With HSE06+SOC, we obtain for free carriers (electrons) in shcherbinaite (vanadium pentoxide) a max. power factor/τ (T = 300 K) of 8.3 ×10¹⁰ W/(m K² s), a max. power factor/τ (T = 600 K) of 18 ×10¹⁰ W/(m K² s) and a max. power factor/τ (T = 900 K) of 23 ×10¹⁰ W/(m K² s).